Computed values

[HSE06] interstitial O in amorphous InGaZnO4, at a site where it rests at charge 0 as a peroxide ion, with O bonded to Zn at 1.94 Å, In at 2.19 Å, and O bonded to In at 2.16 Å, In at 2.20 Å, In at 2.30 Å (remark: a learned potential made the glass; not checked against measurements, and a related check on crystals missed; a single hole may be bound too weakly; one site in one model): Ec − ε(0/−) = 0.44 eV, Ec − ε(−/2−) = 1.01 eV, ε(0/−) − Ev = 2.14 eV, ε(−/2−) − Ev = 1.57 eV